Simulation summary

compound & space group & system & method & remark & distance from the Er atom to its nearest neighbour, N (charge 0) [Å] & displacement of the Er atom from the lattice site (charge 0) [Å] \\
\hline
indium aluminum nitride (InAl7N8) & Cm & point defect Er_Al, chemically ordered alloy, 2a site, 4 N neighbors, mean bond length 1.91 Å & DFT-HSE06 & this charge state isn't settled & 2.16 & 0.04 \\